DFT results

compound	symmetry	observed	theory	theoretical bandgap [eV]
rhombohedral Ag₂GaAl₄ intermetallic	R-3m	-	r²SCAN	0.00
Ba4GaSbO8	Cmmm	-	HSE06	4.34
monoclinic C₄H₅CoN₉	P2₁/c	-	HSE06	3.09
orthorhombic Pd₂Pt₂P (palladium platinum phosphide)	Ccc2	-	r²SCAN	0.00
tetragonal ordered CsBr₀.₈Cl₀.₂	I4/mmm	-	HSE06	5.59
monoclinic SrSnSiS₄	P2₁/m	-	r²SCAN	2.31
PbInSnBr5	C2/c	-	r2SCAN+rVV10	2.31
monoclinic MnSn₅Br₁₂ (manganese tin bromide)	C2/m	-	HSE06	2.92
rhombohedral Zn₃GaB₆PO₁₂	R3m	-	HSE06	5.74
monoclinic Ca₃UP₄ (calcium uranium phosphide)	P2/c	-	HSE06	1.53
orthorhombic ScMg₄Zr intermetallic	Pmmm	-	r²SCAN	0.00
rhombohedral CmHI₂	R3m	-	r2SCAN+rVV10	2.74
monoclinic LiAlSeS	Cc	-	HSE06	4.17
monoclinic SiO₂	C2/c	SiO2 (amorphous, fused silica): band gap = 8.9 eV	HSE06	7.43
Sr4HfZr3O12	P-1	-	r²SCAN	4.37
triclinic Lu₃CuO₆ (lutetium copper oxide)	P-1	-	HSE06	1.89